Computed values

| Crystal | Space group | System | Method | Remark | Voronoi spin population of the atom [electrons] |
|---|---|---|---|---|---|
| orthorhombic hafnium oxide | Pca21, no. 29 | Si_Hf–N_O, charge 0, spin 1/2, on the O site with 3 Hf at a mean 2.10 Å, about C1 symmetry, nucleus: Si with 4 O at 1.69 to 1.97 Å and 1 N at 1.83 Å, part of the defect, 1.83 Å from the atom with the most spin | PBEsol on HSE06 geometries | this charge is never the stable one; the electron may be partly the host's own | -0.010 |
| 4H-silicon carbide | P63mc, no. 186 | point defect Ru_Si, 4H polytype, charge -1, spin 1/2, on the hexagonal site of Si, about Cs symmetry, nucleus: Ru with 4 C at 2.00 to 2.07 Å, part of the defect and with the most spin | r2SCAN on HSE06 geometries | - | 0.420 |